With r²SCAN, we obtain for Ni$_{3}$ZnGa$_{3}$ (space group R-3m) an enthalpy of formation of -0.31 eV/atom.
With r²SCAN, we obtain for Pd$_{8}$AuP$_{2}$ (space group C2/m) an enthalpy of formation of -0.39 eV/atom.